Simulation summary

r²SCAN+D3(BJ)-ATM run on Hg3Zn2Se2Te3 (No. 160) finished: calculated band gap = 0.00 eV
LDA+U run on BaSrTiSnO6 (No. 47) (remark: doubtful: the cell and its end members may not have kept one structure) finished: mixing energy relative to Ba2TiSnO6 and Sr2TiSnO6 in the P4/mmm structure = 2.383 meV per atom